DFT results

Q: What does r2SCAN meta-GGA give for Pd at the Σ7 (0001) twist grain boundary in hcp Ru (one solute atom per 1.33 nm²) (remark: not checked against measurements)?
A: The free-surface segregation energy, ΔE_seg^FS, relative to substitutional solute in bulk Ru, for the lowest-energy site on either fracture surface (negative = segregation favored) is -0.85 eV.

Task: estimate the r2SCAN meta-GGA result for interfacial Al in the Ru(0001)/β-Si3N4(0001) coincidence-lattice supercell (one solute atom per 1.58 nm², matched at 25:3 surface cells, rotated by 30°, Si3N4 strained by 2.6% and 2.6%) (remark: not checked against measurements; an idealized interface, with no sites tried inside the Si3N4; the fracture surfaces are metastable; includes a transfer of charge that parted faces wouldn't have).
Answer: solute free-surface segregation energy, Si3N4 fracture surface vs bulk Ru substitutional site (negative if favourable) -0.67 eV